The (110) facet of F2O3Sr4 (C2/m) (10.2 Å thick film) was studied in HSE12, where its EA equals 1.2 eV.
Within r²SCAN+D3(BJ), Ir substituting for Rh in TaNbMoRh (F-43m) (1 in 8) is found to have a substitutional energy of -0.4 eV.
Mo2CSi (P-6m2) was studied in PET-MAD-S 1.6 (machine-learned potential), where its bulk modulus equals 253 GPa.
The (11-20) facet of 4H-Ag (5.7 Å thick film) was studied in PBEsol, where its surface energy σ equals 1.2 J m-2. Experimentally, Ag (Fm-3m) has a mean surface energy of 1.14 J/m².
Within WC, nickel replacing cobalt (NiCo) in CoF6Pt (R-3) (sublattice concentration 1/4) (remark: doubtful: it includes the strain energy of another functional's geometry) is found to have a substitutional energy of 0.1 eV.
The (110) facet of Ba4Cl4Si (C2/m) (13.2 Å thick film) was studied in PET-MAD-S 1.6+D3(BJ) (machine-learned potential), where its surface energy σ equals 0.6 J m-2.
The (111) facet of Pd2Si (Fm-3m) (13.1 Å thick film) was studied in PBEsol, where its work function Φ equals 4.5 eV. In experiments on Pd2Si (P-62m), the work function is 5.1 eV.
Zirconium replacing copper (ZrCu) in wurtz-stannite CdCu2S4Si (x_Zr = 25%) was studied in PBEsol, where its calculated energy gap between occupied and unoccupied states equals 0.000 eV.
Cu2NiRh (I-4m2) was studied in HSE06, where its average DOS within approximately ±0.2 eV of the Fermi level equals 0.264 states/eV per atom, its spin polarization around the Fermi energy equals -29.02 % and its largest atomic spin magnetic moment equals 1.080 μB.
Within AM05, lutetium replacing barium (LuBa) in Ba2LaNbO6 (C2/m) (sublattice concentration 1/6) (remark: doubtful: it includes the strain energy of another functional's geometry) is found to have a substitutional energy of 0.8 eV.
Within HSE12s, Al7CeInPd2 (Cm) is found to have an average DOS within approximately ±0.4 eV of the Fermi level of 0.178 states/eV per atom, a spin polarization around the Fermi energy of -0.17 % and a largest atomic spin magnetic moment of 1.000 μB.
Within PET-MAD-S 1.6 (machine-learned potential), lead replacing bismuth (PbBi) in BiMoTi4 (C2/m) (sublattice concentration 1/6) is found to have a substitutional energy of 0.1 eV.
Within r²SCAN+rVV10, the (110) facet of Ga2GeTe (I-42d) (16.8 Å thick film) is found to have a calculated electronic band gap of 0.8 eV.
The (100) facet of As2In3P (Imm2) (4.3 Å thick film) was studied in PBEsol, where its surface energy σ equals 0.5 J m-2.
Antimony replacing bismuth (SbBi) in AlBiO3 (P4mm) (sublattice concentration 1/8) was studied in RS-DDH, where its calculated maximum bandgap in the neighbourhood of the Fermi energy equals 3.031 eV and its calculated energy gap between occupied and unoccupied states equals 3.031 eV.
Within LDA, the (010) facet of GaGe2Ni2 (Pmmn) (8.2 Å thick film) (remark: doubtful: it includes the strain energy of another functional's geometry) is found to have a surface energy σ of 1.1 J m-2.
A neutral aluminum-on-hafnium antisite defect (AlHf) in ordered HfGa0.5Al1.5 (R-3m) (supercell of 24 atoms) was studied in PBEsol, where its average DOS within approximately ±0.4 eV of the Fermi level equals 0.385 states/eV per atom.
Bi4SSeTe4 (P2/m) was studied in r²SCAN+D3(BJ), where its electron band mass equals 0.11 m_e.
The (100) facet of In3Ir (Pnma) (11.2 Å thick film) was studied in r²SCAN, where its average DOS within approximately ±0.4 eV of the Fermi level equals 0.447 states/eV per atom.
The (010) facet of CdHgTe4Zn2 (Cm) (11.1 Å thick film) was studied in r²SCAN, where its EA equals 3.8 eV.
Within PBEsol, Al3AsInP2Sb (Cm) is found to have a bulk modulus of 68 GPa.
Within HSE12s, the (11-20) facet of O6TaTi2 (P-31m) (9.9 Å thick film) is found to have a net magnetic moment μ of 0.1 μB/atom.
Nitrogen replacing oxygen (NO) (4-fold site) in orthorhombic O3TiY (sublattice concentration 1/24) was studied in r²SCAN, where its cell length a equals 5.672 angstrom, its unit-cell parameter b equals 7.636 angstrom, its c-axis lattice parameter equals 5.307 angstrom, its average of the 4 shortest interatomic distances from the doping site equals 2.124 angstrom and its change in average atomic volume equals -0.087 %.
Within r²SCAN, the (110) surface of Ti5WCo4 (P4/mmm) (8.5 Å film) is found to have a work function Φ of 4.3 eV.